First-principles data

We ran r2SCAN on a neutral Ga monovacancy in Ga4SnO8 (space group #12) (Ga-rich chemical potentials, position 4i, (x, y, z) = (0.46, 0, 0.29)) and found that its formation energy E_f is 9.89 eV.
We ran r2SCAN on a (010)-oriented Rh5Ga2As surface (space group #55) (half a layer of RhAs termination above Rh) and found that its surface formation energy is 1.86 J/m2.
We ran HSE06 on vanadium on the Cu site in SrCuInS3 (space group #11) and found that its transition level ε(-1/-2) measured from the VBM is 1.62 eV and its transition level ε(-1/-2) measured down from the CBM is 0.05 eV.
When the (001) surface of CuMg2InSe4 (space group Cm) (ending in Mg over Se, from the bulk band edges) is calculated with HSE06, the E_vac − E_CBM is 3.92 eV.